Simulation summary

PET-MAD-S 1.6 (machine-learned potential) run on monoclinic ordered Sc0.75Ga0.25N [No. 12], (010) slab, 7.8-Å-thick slab finished: surface formation energy = 2.8 J m-2